formula, symmetry, theory, computed band gap E_g [eV]
ZnIr3La2As4, "P-4m2, tetragonal", r2SCAN, 0.0